AlN, Wᵢ defect, charge-neutral | PBEsol (remark: from a small supercell, whose images affect the defect strongly) | on-site IFC of W (softest axis) 30.3 eV/Å² | intermediate principal value of the onsite force-constant tensor Φii of the tungsten atom 52.1 eV/Å² | on-site IFC of W (stiffest axis) 52.1 eV/Å²